Task: estimate the hybrid DFT (HSE06) result for Co2Ag3Al3 in Cm.
Answer: near-Fermi-level density of states (DOS, window half-width ≈ 0.2 eV) 0.224 states/eV per atom, spin polarisation near the Fermi level -5.63 % and largest local spin magnetic moment μ_spin 1.901 Bohr magnetons